First-principles data

formula; system; theory; shortest Hf–O bond length [angstrom]; maximum bond distance r_max(Hf–O) [angstrom]; substrate–adsorbate bond distance d(Hf–Cl) [angstrom]
bare monoclinic HfO2(-111); "surface Hf atom (bonded to 6 O, and to Cl of the adsorbate; 1.3 Å below the adsorbate-free surface's top heavy atom; one of 2 alike) beside intact adsorbed BCl3, coverage 0.76 per nm²"; r²SCAN+rVV10; 2.08; 2.18; 2.71